Computed values

At the PBEsol level, Pb<sub>2</sub>SnNb<sub>3</sub>O<sub>9</sub> (P-3m1) shows a lowest optical-branch frequency at the BZ center (negative for an imaginary mode) of -61.70 cm⁻¹.

At the PBE+U level, Na2Cr9O19 (C2/m) shows a maximum site-projected spin moment of 2.620 μ_B.